Computed values

[LAK] NiPd2Zn in No. 225: net magnetization = 0.24 μ_B/atom